Computed values

crystal; space group; theory; E_f [eV atom⁻¹]
Hg3CrO6; P3121; r²SCAN; -0.99